formula & case & functional & remark & result \\
\hline
electron-impact ion-pair formation of Sb⁺ and Cl⁻ from gas-phase SbCl & - & PBE0-D3(BJ)//ωB97X-D3(BJ) & not checked against measurements; an atom's spin-orbit lowering may be too small & thermochemical reaction threshold ΔE(0 K) 8.40 eV \\
an isolated pair of neutral Al and Te atoms & lowest electronic state found, spin-unrestricted & scalar-relativistic r2SCAN & - & ⟨S²⟩ at 0.5 Å 0.98; ⟨S²⟩ at 0.6 Å 0.76; ⟨S²⟩ at 0.7 Å 0.75; ⟨S²⟩ at 0.8 Å 0.75; ⟨S²⟩ at 0.9 Å 0.75; ⟨S²⟩ at 1 Å 0.75 \\
zinc monoxide & Al_Zn, ground-state configuration in each charge state & HSE06 & not checked against measurements & defect relaxation volume in charge state +1 at E_F = E_VBM -2.3 Å3; V_rel (q = +1, E_F = CBM) 0.3 Å3; sensitivity of the defect formation energy to biaxial tensile strain in the (001) plane, charge state +1, electron chemical potential at the VBM 9 meV/%; slope of defect formation energy vs. tensile strain, uniaxial stress along [100], charge +1, Fermi level at the valence band edge 2 meV/% \\
a-InGaZnO₄ (cooling rate 3 K/ps) & O atom (neighbours Ga at 1.83 Å (which has 4 O), Zn at 1.87 Å (3 O), In at 2.16 Å (4 O); 2.63 Å from the defect) at an O vacancy holding two H (charge +1; as H2; the missing O was bonded to 1 In, 1 Ga and 1 Zn; nearest metals In at 2.1 Å, Zn at 2.4 Å, Zn at 2.9 Å, Ga at 3.0 Å and Ga at 3.2 Å) & r²SCAN & a learned potential made the glass; it may ionize in a larger cell; this form is never the stable one in HSE06 & spin-up minus spin-down s-electron count in the atomic PAW sphere 0.011 electrons; p component of the local spin magnetization in the PAW sphere 0.037 electrons \\